Calculated properties

tetragonal ordered AgGa0.5Al0.5S2 (space group I-4, No. 82) (under biaxial strain of +1.6% in the (001) plane) was studied in PET-OMAD-S (machine-learned potential), where its E(ε) − E(0) equals 1.994 meV per atom and its avg. in-plane stress (+ = tension) equals 0.854 GPa. monoclinic Ag3CuNi2Sn2 (space group Pm, No. 6) (ε = +2% along [001], all other strain components zero) was studied in DFT (PBEsol), where its E(ε) − E(0) equals 3.077 meV per atom and its σ_uniaxial (tensile > 0) equals 3.184 GPa.